monoclinic zirconium(IV) oxide [P2₁/c], Si_Zr center, net magnetization 1 μB (q = -1), 0 μB (q = -2); HSE06; generalized coordinate change ΔQ, charge states -1/-2: 1.72 amu^½ Å; largest atomic displacement between the -1 and -2 charge states: 0.14 Å
wurtzite gallium mononitride, Ir_Ga center, net magnetization 0 μB (q = +2), 1 μB (q = +1); HISS; generalized coordinate change ΔQ, charge states +2/+1: 1.63 amu^½ Å; largest atomic displacement between the +2 and +1 charge states: 0.13 Å